[rev-vdW-DF2] W(N(CH3)2)2 adsorbed on Si-terminated tetragonal WSi2(112): shortest interfacial W–Si bond, adsorbate W to surface Si = 2.47 angstrom, minimum W-W bond length between adsorbate and surface = 3.20 angstrom, shortest interfacial N–Si bond, adsorbate N to surface Si = 1.86 angstrom, W–N bond length in the adsorbate = 2.32 angstrom, largest C-N bond length inside the adsorbate = 1.48 angstrom